First-principles data

Compound	Space group	Theory	Maximum theoretical power conversion efficiency (PCE) of a solar absorber layer 30 nm thick [%]	Theoretical optical absorption edge minus bandgap [eV]	Optical anisotropy Δn (589 nm)	Refractive index at a wavelength of 589 nm
BeCd<sub>4</sub>Te<sub>5</sub>	I-4, #82	an independent-particle absorption spectrum (r2SCAN, shifted to G0W0's gap)	4.58	0.03	0.012	2.91